Simulation summary

DFT (r2SCAN) gives LaYNi2B2N2 in P4mm a La 5d partial density of states at the Fermi level per eV per La atom of 0.44, a La 4f partial density of states at the Fermi level per eV per La atom of 0.081, an Y 4d partial density of states at the Fermi level per eV per Y atom of 0.46, a Ni 3d partial density of states at the Fermi level per eV per Ni atom of 0.57, a B 2p partial density of states at the Fermi level per eV per B atom of 0.29 and a N 2p partial density of states at the Fermi level per eV per N atom of 0.13.